Calculated properties

- ordered Mg₀.₅Zn₀.₅Te₀.₂₅S₀.₇₅ (P-4m2, tetragonal): DFT (r2SCAN) density ρ 3.60 g cm⁻³, E_compound − E_competing phases 53 meV per atom, E_coh 3.36 eV per atom